[r2SCAN meta-GGA] amorphous In-Ga-Zn-O (In:Ga:Zn = 5:1:3), O atom (bonded to 2 In, 1 Ga and 1 Zn; 2.83 Å from the defect) at interstitial H (charge -1; as a hydroxyl; nearest metals Ga at 2.4 Å, In at 2.4 Å, In at 2.7 Å, Ga at 2.9 Å and In at 2.9 Å) (remark: not checked against measurements; a learned potential made the glass; the structure isn't a minimum in HSE06; metals trap two of the electrons, and in HSE06 such forms are almost never as stable as charge +1; includes a lasting rearrangement of the glass; without the cell's charged background, about 0.2 eV higher per unit of positive charge; with the core hole its sign may differ): initial-state O 1s core-level binding energy shift relative to the O average in the defect-free film = 0.16 eV, O 1s BE shift (initial state only, same atom, defective minus pristine) = -0.02 eV